Computed values

Calculations on an orthorhombic Ga2AuPt(110) slab [Pmc21] (9.3 Å film) with GGA-PBEsol yield a density of states within about 0.2 eV of the Fermi level of 0.343 states/eV per atom. With GGA-PBEsol, we obtain for a hexagonal Mo2CrCN2(11-20) slab [P-6m2] (7.0 Å film) a density of states within about 0.2 eV of the Fermi level of 0.499 states/eV per atom. With GGA-PBEsol, we obtain for a tetragonal PtCeSi(100) slab [I41md] (8.1 Å film) a density of states within about 0.2 eV of the Fermi level of 2.530 states/eV per atom. With r²SCAN, we obtain for hexagonal Ni3Ba [P63/mmc] a density of states within about 0.2 eV of the Fermi level of 0.812 states/eV per atom. With r²SCAN, we obtain for a hexagonal InAu2Sr(10-10) slab [P63/mmc] (4.1 Å film) a density of states within about 0.2 eV of the Fermi level of 0.468 states/eV per atom. With HSE, we obtain for a monoclinic CrMo8W2(100) slab [C2/m] (15.3 Å film) a density of states within about 0.2 eV of the Fermi level of 0.494 states/eV per atom. With SOGGA, we obtain for a hexagonal Al3NiNb2(10-10) slab [P63/mmc] (4.4 Å film) a density of states within about 0.2 eV of the Fermi level of 0.915 states/eV per atom. With GGA-PBEsol, we obtain for the (010) surface of Ti3Cu2Al4 [C2/m] (8.5 Å film) a density of states within about 0.2 eV of the Fermi level of 0.824 states/eV per atom. Calculations on a tetragonal Sn2Pd4La(101) slab [I4/mcm] (11.7 Å film) with r²SCAN yield a density of states within about 0.2 eV of the Fermi level of 0.522 states/eV per atom. With HSE, we obtain for the (001) surface of HfVGe [P4/nmm] (21.6 Å film) a density of states within about 0.2 eV of the Fermi level of 0.535 states/eV per atom. Calculations on a monoclinic Ni4PdFe(110) slab [C2/m] (6.4 Å film) with PBEsol+SOC yield a density of states within about 0.2 eV of the Fermi level of 1.274 states/eV per atom, a largest spin moment on one atom of 2.903 μB and a largest orbital moment on one atom, in size of 0.087 μB. Calculations on Ti3GeC [Cmcm] with r²SCAN+SOC yield a density of states within about 0.2 eV of the Fermi level of 0.594 states/eV per atom. With GGA-PBEsol, we obtain for the (10-10) surface of CoIn8 [P-62m] (6.7 Å film) (remark: doubtful) a density of states within about 0.2 eV of the Fermi level of 0.657 states/eV per atom. Calculations on a tetragonal Au2YMg2(100) slab [I4/mmm] (6.1 Å film) with r²SCAN yield a density of states within about 0.2 eV of the Fermi level of 0.594 states/eV per atom. Calculations on a tetragonal AlMg4Ca5(101) slab [P4/mmm] (7.6 Å film) with r²SCAN (remark: doubtful) yield a density of states within about 0.2 eV of the Fermi level of 0.873 states/eV per atom. Calculations on a cubic GaFeMnV(110) slab [F-43m] (4.0 Å film) with GGA-PBEsol (remark: doubtful) yield a density of states within about 0.2 eV of the Fermi level of 0.814 states/eV per atom, a spin polarisation near the Fermi level of -47.40 % and a largest spin moment on one atom of 2.360 μB. Calculations on a tetragonal CuPtMg4(100) slab [I422] (9.6 Å film) with r²SCAN yield a density of states within about 0.2 eV of the Fermi level of 0.414 states/eV per atom. With DFT-LDA, we obtain for a tetragonal CrMoW(100) slab [P4/nmm] (4.6 Å film) (remark: doubtful) a density of states within about 0.2 eV of the Fermi level of 1.163 states/eV per atom. With r²SCAN, we obtain for a hexagonal Zr4Mg3(0001) slab [P63/m] (9.9 Å film) a density of states within about 0.2 eV of the Fermi level of 1.016 states/eV per atom. With HSE06+D3(BJ), we obtain for an ultrathin sheet of rhombohedral ordered Zr0.75Ti0.25Te2 [R-3m] (3 layers) (remark: doubtful) a density of states within about 0.2 eV of the Fermi level of 0.134 states/eV per atom. With GGA-PBEsol, we obtain for a tetragonal Rh8Ru(100) slab [I4/mmm] (16.0 Å film) a density of states within about 0.2 eV of the Fermi level of 1.302 states/eV per atom. Calculations on rhombohedral Mg2BaLi2Si2 [R-3m] with GGA-PBEsol yield a density of states within about 0.2 eV of the Fermi level of 0.136 states/eV per atom. Calculations on a tetragonal RhNbBaAs2(100) slab [I-4m2] (6.1 Å film) with r²SCAN yield a density of states within about 0.2 eV of the Fermi level of 0.635 states/eV per atom. Calculations on a (11-20) slab of ZnAg2La (about 11 Å thick (on the ordered crystal's own axes), with Li for the outermost Ag) with BEEF-vdW yield a density of states within about 0.2 eV of the Fermi level of 0.984 states/eV per atom. With HISS, we obtain for a (110) film of Y3Au2Zn (about 13 Å thick) a density of states within about 0.2 eV of the Fermi level of 0.519 states/eV per atom. Calculations on a (10-10) slab of Pd3Ta (about 14 Å thick ({10-10} on the underlying hexagonal axes), with Ni for the outermost Pd) with WC yield a density of states within about 0.2 eV of the Fermi level of 0.585 states/eV per atom. Calculations on a (001) slab of InAg5Au6 (about 12 Å thick ({110} on the underlying tetragonal axes)) with GGA-PBEsol (remark: doubtful) yield a density of states within about 0.2 eV of the Fermi level of 0.337 states/eV per atom. Calculations on tetragonal InPt2Np2 [P4/mbm] with GGA-PBEsol yield a density of states within about 0.2 eV of the Fermi level of 3.137 states/eV per atom, a spin polarisation near the Fermi level of 80.28 % and a largest spin moment on one atom of 3.499 μB. With HSE12s, we obtain for the (10-10) surface of Ti3Ni3Ge2Si [P-62m] (10.7 Å film) a density of states within about 0.2 eV of the Fermi level of 0.473 states/eV per atom. With GGA-PBEsol, we obtain for Mg4La2PtAg [Amm2] a density of states within about 0.2 eV of the Fermi level of 0.573 states/eV per atom, a shear modulus (Hill average) of 26.93 GPa, a Young's modulus (Hill average) of 69.81 GPa, a Poisson's ratio (Hill average) of 0.296, a longitudinal speed of sound in a polycrystal of 3.950 km/s and a transverse speed of sound in a polycrystal of 2.125 km/s. Calculations on tetragonal Au2Ta3 [I4/mmm] with r²SCAN yield a density of states within about 0.2 eV of the Fermi level of 0.573 states/eV per atom. With r²SCAN+D3(BJ)-ATM, we obtain for tetragonal Sn3ZnMg4 [P4/mmm] a density of states within about 0.2 eV of the Fermi level of 0.383 states/eV per atom.